Q: What does r2SCAN+rVV10 give for a single N atom on freestanding graphene with a pore formed by removing one C₆ ring and replacing the 6 edge atoms with O (remark: r2SCAN+rVV10 missed the one such barrier measured; bonds of the sheet break open; only between two bound sites, not for getting free; leaving the opening costs more)?
A: The barrier to pass through the sheet from where it lands is 0.44 eV and the barrier to pass through the sheet from its deepest site is 1.46 eV.

Task: estimate the RPBE-D3(0) on r2SCAN+rVV10 geometries result for one Si atom on free-standing graphene with a divacancy rebuilt as three pentagons and three heptagons (remark: r2SCAN+rVV10 missed the one such barrier measured; bonds of the sheet break open; partly strain, at r2SCAN+rVV10's lattice constant).
Answer: barrier to pass through the sheet from where it lands 3.13 eV, energy relative to the free atom (at the transition state for passing through) 0.39 eV and energy relative to an adatom on the pristine sheet (at the transition state for passing through) 0.82 eV

Task: estimate the HSE06-D3(BJ) on r2SCAN+rVV10 geometries result for a free-standing 1H-WSe2 monolayer with one top-face Se monovacancy and a single F atom on the sheet (remark: r2SCAN+rVV10 missed the one such barrier measured; bonds of the sheet break open; the atom probably desorbs more easily than it passes; partly strain, at r2SCAN+rVV10's lattice constant).
Answer: barrier to pass through the sheet from where it lands (from above) 5.28 eV and barrier to pass through the sheet from where it lands (from below) 2.59 eV

Q: What does RPBE on r2SCAN+rVV10 geometries give for single Pb atom on S-deficient freestanding monolayer 1T-TiS2, with a closest pair of S atoms removed from the top and bottom surfaces (remark: not checked against measurements; the empty opening is metastable)?
A: The barrier to pass through the sheet from where it lands is 1.58 eV.

Q: What does r2SCAN+rVV10 give for one Sc atom on substrate-free monolayer 1H-WSe2 with a W-centred vacancy including three of its first-shell Se atoms (cut from the top face) (remark: not checked against measurements; leaving the opening costs more)?
A: The barrier to pass through the sheet from where it lands (from above) is 0.42 eV and the barrier to pass through the sheet from where it lands (from below) is 0.08 eV.

Q: What does rev-vdW-DF2 on r2SCAN+rVV10 geometries give for one N atom on free-standing monolayer h-BN with a six-atom pore (one ring) whose 6 edge atoms are each terminated by one H (remark: r2SCAN+rVV10 missed the one such barrier measured; the atom probably desorbs more easily than it passes; assumes that the spin changes freely; changing places with one of the sheet's atoms may be far easier; partly strain, at r2SCAN+rVV10's lattice constant)?
A: The barrier to pass through the sheet from where it lands is 1.28 eV.

Task: estimate the r2SCAN+rVV10 result for one Ca atom on free-standing monolayer 1H-MoSe2 with two Se vacancies, one in each face and as close as they can be (remark: not checked against measurements).
Answer: barrier to pass through the sheet from where it lands 3.59 eV

Task: estimate the r2SCAN+rVV10 result for single Ca atom on S-deficient freestanding monolayer 1T-HfS2, with a closest pair of S atoms removed from the top and bottom surfaces (remark: not checked against measurements).
Answer: barrier to pass through the sheet from where it lands 2.17 eV